| Compound | Symmetry | Case | Theory | Remark | Surface formation energy [J m-2] | measured |
|---|---|---|---|---|---|---|
| B3 magnesium telluride(110) surface | - | 6.9 Å film | PET-OMAD-S+D3(BJ) (machine-learned potential) | - | 0.56 | - |
| cubic silver oxide(111) surface | - | 10.9 Å film | PET-MAD-S 1.6+D3(BJ) (machine-learned potential) | - | 0.83 | - |
| hexagonal sodium phosphide(0001) surface | P63/mmc, no. 194 | 17.5 Å film | GGA-PBEsol | - | 0.35 | - |
| Ta4SeS(110) surface | P4mm, no. 99 | 9.4 Å film | GGA-PBEsol | - | 1.63 | - |
| MnP-type nickel germanide(001) surface | - | 11.5 Å film | LDA | doubtful: it includes the strain energy of another functional's geometry | 1.92 | - |
| fcc silver(110) surface | - | 13.2 Å film | EAM (force field) | - | 1.02 | Ag (Fm-3m): mean surface energy 1.12 J/m² (at the melting point) |
| CdSiAs2 | R3m | (11-20) surface, 4.1 Å film | GGA-PBEsol | - | 0.29 | - |
| L12 NbIr3(111) surface | - | 9.1 Å film | GGA-PBE | - | 2.56 | - |
| Y-In compound Y2In | P63/mmc, no. 194 | (11-20) face, 10.6 Å film | PW91 | doubtful: it includes the strain energy of another functional's geometry | 0.88 | - |
| Ti-W compound TiW | Cmmm, no. 65 | (010) face, 9.1 Å film | PET-MAD-S 1.6 (machine-learned potential) | - | 2.62 | - |
| AlBN2(11-20) surface | P3m1, no. 156 | 5.7 Å film | vdW-DF-cx | doubtful: it includes the strain energy of another functional's geometry | 0.97 | - |
| Ag-Cu-Ni-Sn compound AgCuNiSn | F-43m, no. 216 | (110) face, 6.6 Å film | PET-MAD-S 1.6 (machine-learned potential) | - | 1.05 | - |
| Cd5HgS6 (cadmium mercury sulfide) | Cm, no. 8 | (010) face, 12.6 Å film | LDA | doubtful: it includes the strain energy of another functional's geometry | 0.57 | - |
| ZrTi2 | P-6m2 | (11-20) surface, 9.4 Å film | GGA-PBEsol | - | 1.99 | - |
| TiNiCu | I4mm | (110) surface, 8.9 Å film | MACE-MPA-0 (machine-learned potential) | - | 1.70 | - |
| D022 VPd3(100) surface | - | 5.7 Å film | CHGNet 0.3.0 (machine-learned potential) | - | 1.11 | - |
| GaAlNAs | P3m1 | (11-20) surface, 5.4 Å film | GGA-PBE | doubtful: it includes the strain energy of another functional's geometry | 0.34 | - |
| AuCuSn2 | P-6m2 | (11-20) surface, 8.6 Å film | GGA-PBE | - | 0.68 | - |
| Li4NCl | R-3m | (11-20) surface, 7.2 Å film | revPBE | - | 0.53 | - |
| Si2GeN4(010) surface | P21/m, no. 11 | 4.5 Å film | GGA-PBE | - | 2.53 | - |
| Co-Fe compound CoFe3 | P4/mmm, no. 123 | (110) face, 7.9 Å film | MACE-MPA-0 (machine-learned potential) | - | 2.48 | - |
| HfWO4 (hafnium tungsten oxide) | P21, no. 4 | (001) face, 10.3 Å film | PW91 | doubtful: it includes the strain energy of another functional's geometry | 2.36 | - |
| HfNi2Sb | P63/mmc | (10-10) surface, 7.2 Å film | GGA-PBEsol | - | 2.19 | - |
| wurtzite InN | P63mc | (10-10) surface, 6.2 Å film | GGA-PBE | - | 1.10 | - |